DFT results

MoNi5 (F-43m, cubic) | hybrid DFT (HSE06) | bulk elastic modulus 245 GPa
Rb2HgSnTe4 (I-42m, tetragonal) | DFT (r2SCAN) | calculated widest DOS gap near the Fermi level E_F 0.773 eV | calculated E_LUMO − E_HOMO 0.773 eV
Ca3Co4Si4 (I-42m, tetragonal), antimony incorporated on the silicon sublattice (Sb_{Si}), on 1 of 12 sublattice sites | r2SCAN+SOC | D(E) averaged from about 0.4 eV below to about 0.4 eV above E_F 0.517 states/eV per atom
Na2H4AlO4Cl (P4/nmm, tetragonal), nitrogen incorporated on the oxygen sublattice (N_{O}), on 1 of 16 sublattice sites | evGW0@r2SCAN (remark: doubtful) | calculated widest DOS gap near the Fermi level E_F 5.857 eV